compound & space group & functional & result \\
\hline
CaNiGaSi & #160 & DFT (r2SCAN) & unscreened plasma energy of free electrons 5.01 eV; least unscreened plasma energy over polarisations 4.36 eV; lowest plasmon 14.40 eV; plasmonic quality −ε1/ε2 at 633 nm 0.22; sunlight absorbed by an opaque piece 45 %; daylight through a 10 nm film 39 % \\
V6ReOs & P4/mmm & DFT (r2SCAN) & unscreened plasma energy of free electrons 6.37 eV; lowest plasmon 11.03 eV; sunlight absorbed by an opaque piece 37 %; daylight through a 10 nm film 17 %; width of hyperbolic range 0.00 eV; mean interband ε2 from 800 to 2500 nm 36 \\
Y3NiRh2 & P4/mmm & DFT (r2SCAN) & unscreened plasma energy of free electrons 4.63 eV; least unscreened plasma energy over polarisations 4.23 eV; lowest plasmon 10.47 eV; plasmonic quality −ε1/ε2 at 633 nm 0.43; sunlight absorbed by an opaque piece 40 %; daylight through a 10 nm film 45 % \\
Ba$_{2}$PtAu & #11 & DFT (r2SCAN) & unscreened plasma energy of free electrons 3.73 eV; least unscreened plasma energy over polarisations 3.31 eV; lowest plasmon 8.32 eV; sunlight absorbed by an opaque piece 58 %; daylight through a 10 nm film 37 %; width of hyperbolic range 0.00 eV \\
La$_{3}$Mg & #12 & DFT (r2SCAN) & unscreened plasma energy of free electrons 3.56 eV; least unscreened plasma energy over polarisations 2.90 eV; lowest plasmon 10.36 eV; plasmonic quality −ε1/ε2 at 633 nm 0.70; sunlight absorbed by an opaque piece 29 %; daylight through a 10 nm film 21 % \\
Ca$_{2}$Pd$_{3}$Al$_{4}$Si & #115 & DFT (r2SCAN) & unscreened plasma energy of free electrons 4.99 eV; least unscreened plasma energy over polarisations 3.07 eV; lowest plasmon 13.76 eV; plasmonic quality −ε1/ε2 at 633 nm 0.71; sunlight absorbed by an opaque piece 31 %; daylight through a 10 nm film 31 % \\
TiAu6In2 & C2/m & DFT (r2SCAN) & unscreened plasma energy of free electrons 4.36 eV; least unscreened plasma energy over polarisations 3.91 eV; lowest plasmon 10.71 eV; plasmonic quality −ε1/ε2 at 633 nm 0.30; sunlight absorbed by an opaque piece 36 %; daylight through a 10 nm film 17 % \\
V6WGe & Amm2 & DFT (r2SCAN) & unscreened plasma energy of free electrons 3.51 eV; least unscreened plasma energy over polarisations 2.94 eV; lowest plasmon 21.90 eV; sunlight absorbed by an opaque piece 39 %; daylight through a 10 nm film 20 %; width of hyperbolic range 0.00 eV \\
TiPd$_{6}$Cu$_{5}$ & #65 & DFT (r2SCAN) & unscreened plasma energy of free electrons 4.31 eV; least unscreened plasma energy over polarisations 3.81 eV; plasmonic quality −ε1/ε2 at 633 nm 0.25; sunlight absorbed by an opaque piece 35 %; daylight through a 10 nm film 15 %; width of hyperbolic range 0.00 eV \\
LaYSi & I4/mmm & DFT (r2SCAN) & unscreened plasma energy of free electrons 2.30 eV; least unscreened plasma energy over polarisations 1.24 eV; lowest plasmon 13.04 eV; sunlight absorbed by an opaque piece 51 %; daylight through a 10 nm film 31 %; width of hyperbolic range 0.00 eV \\
CaAg$_{4}$Zn & #51 & DFT (r2SCAN) & unscreened plasma energy of free electrons 5.26 eV; least unscreened plasma energy over polarisations 4.10 eV; lowest plasmon 7.96 eV; plasmonic quality −ε1/ε2 at 633 nm 2.0; sunlight absorbed by an opaque piece 19 %; daylight through a 10 nm film 39 % \\
SrIn$_{5}$ & #191 & DFT (r2SCAN) & unscreened plasma energy of free electrons 5.74 eV; least unscreened plasma energy over polarisations 4.27 eV; lowest plasmon 10.94 eV; plasmonic quality −ε1/ε2 at 633 nm 1.4; sunlight absorbed by an opaque piece 20 %; daylight through a 10 nm film 19 % \\
Rb2Pb2PaS6 & C2/m & r2SCAN+rVV10 & unscreened plasma energy of free electrons 1.80 eV; least unscreened plasma energy over polarisations 0.21 eV; lowest plasmon 0.89 eV; width of clear window above plasmon 0.00 eV; sunlight absorbed by an opaque piece 79 %; daylight through a 10 nm film 82 % \\
Ca2MgAu3Ge4 & P-4m2 & DFT (r2SCAN) & unscreened plasma energy of free electrons 4.26 eV; least unscreened plasma energy over polarisations 3.26 eV; lowest plasmon 13.99 eV; sunlight absorbed by an opaque piece 42 %; daylight through a 10 nm film 32 %; width of hyperbolic range 0.00 eV \\
Rh$_{2}$MnIn & #123 & DFT (r2SCAN) & unscreened plasma energy of free electrons 4.58 eV; least unscreened plasma energy over polarisations 4.02 eV; lowest plasmon 12.72 eV; plasmonic quality −ε1/ε2 at 633 nm 0.07; sunlight absorbed by an opaque piece 45 %; daylight through a 10 nm film 27 % \\
Sr$_{2}$Pd$_{3}$AuSn$_{4}$ & #115 & DFT (r2SCAN) & unscreened plasma energy of free electrons 4.88 eV; least unscreened plasma energy over polarisations 3.30 eV; lowest plasmon 11.53 eV; plasmonic quality −ε1/ε2 at 633 nm 0.98; sunlight absorbed by an opaque piece 33 %; daylight through a 10 nm film 42 % \\
Pt5Au & C2/m & DFT (r2SCAN) & unscreened plasma energy of free electrons 6.30 eV; least unscreened plasma energy over polarisations 5.35 eV; plasmonic quality −ε1/ε2 at 633 nm 1.0; sunlight absorbed by an opaque piece 21 %; daylight through a 10 nm film 20 %; width of hyperbolic range 0.00 eV \\
MgNbNi4 & F-43m & DFT (r2SCAN) & unscreened plasma energy of free electrons 3.18 eV; lowest plasmon 13.13 eV; sunlight absorbed by an opaque piece 35 %; daylight through a 10 nm film 16 %; mean interband ε2 from 800 to 2500 nm 61 \\
Zr4ZnGa3 & Pmm2 & DFT (r2SCAN) & unscreened plasma energy of free electrons 3.77 eV; least unscreened plasma energy over polarisations 2.76 eV; lowest plasmon 15.63 eV; sunlight absorbed by an opaque piece 49 %; daylight through a 10 nm film 41 %; width of hyperbolic range 0.00 eV \\
Mg$_{5}$Ni & #51 & DFT (r2SCAN) & unscreened plasma energy of free electrons 5.17 eV; least unscreened plasma energy over polarisations 5.07 eV; lowest plasmon 11.25 eV; plasmonic quality −ε1/ε2 at 633 nm 0.84; sunlight absorbed by an opaque piece 21 %; daylight through a 10 nm film 19 % \\
Y5Se5S2 & C2/m & r2SCAN+rVV10 & unscreened plasma energy of free electrons 2.06 eV; least unscreened plasma energy over polarisations 1.03 eV; lowest plasmon 17.72 eV; sunlight absorbed by an opaque piece 77 %; daylight through a 10 nm film 86 %; width of hyperbolic range 0.49 eV \\
Ni2RhCu5 & Pbam & DFT (r2SCAN) & unscreened plasma energy of free electrons 3.37 eV; least unscreened plasma energy over polarisations 3.04 eV; plasmonic quality −ε1/ε2 at 633 nm 0.51; sunlight absorbed by an opaque piece 31 %; daylight through a 10 nm film 23 %; width of hyperbolic range 0.00 eV \\
Zr$_{2}$NiAl$_{8}$ & #123 & DFT (r2SCAN) & unscreened plasma energy of free electrons 4.47 eV; least unscreened plasma energy over polarisations 3.41 eV; lowest plasmon 16.53 eV; sunlight absorbed by an opaque piece 41 %; daylight through a 10 nm film 24 %; width of hyperbolic range 0.00 eV \\
ScTeSe & #63 & r2SCAN+rVV10 & unscreened plasma energy of free electrons 3.52 eV; least unscreened plasma energy over polarisations 1.18 eV; lowest plasmon 1.47 eV; interband onset 0.73 eV; width of clear window above plasmon 0.00 eV; sunlight absorbed by an opaque piece 63 % \\